Simulation summary

HSE06 run on an N vacancy near the interface of Si3N4 on the polar faces of GaN, 0.8 Å into the GaN from interface 2, the N face, (000-1), of GaN against Si3N4, at a site bonded to 3 Ga + 1 Si (remark: one site in one model; not converged with the cell's size; this method missed its lab check) finished: -1/-2 CTL referenced to the VBM of amorphous Si3N4 = 2.86 eV, separation between the amorphous Si3N4 conduction-band edge and the -1/-2 trap level, EC − Et = 1.58 eV
HSE06 run on Si dangling bond (backed by three N) with P in place of the Si near the interface of SiO2 on Si3N4 (model 2), 2.3 angstroms inside the Si3N4 (amorphous) from interface 1 (remark: one site in one model; the defect moves or rebonds away from this site; its depth differs with its charge; this method missed its lab check) finished: 0/-2 CTL referenced to the VBM of amorphous Si3N4 = 3.18 eV
r2SCAN run on an N vacancy near the interface of amorphous Al2O3 on amorphous Si3N4, 3.1 Å into the amorphous Si3N4 from interface 2, at a site bonded to 3 Si (remark: one site in one model; a metastable level in HSE06; not converged with the cell's size; the same calculation in HSE06 missed its lab check) finished: +1/0 CTL referenced to the VBM of amorphous Si3N4 = 2.45 eV